r2SCAN meta-GGA run on amorphous InGaZnO4 with a low mass density of 5.53 g cm⁻³, O atom (bonded to 2 In and 2 Ga; to 1 In and 2 Ga without the defect; 2.77 Å from the defect) at interstitial H (charge -1; as H on metal; nearest metals Ga at 1.7 Å, Zn at 1.8 Å, Zn at 2.1 Å, Zn at 3.3 Å and Ga at 3.7 Å) (remark: such values missed their lab check; a learned potential made the glass; usually not the lowest form at this charge; includes a lasting rearrangement of the glass; the sign means little, as η is near 1) finished: quadrupole coupling C_Q of ¹⁷O = 2.87 MHz, field-gradient asymmetry η = 0.95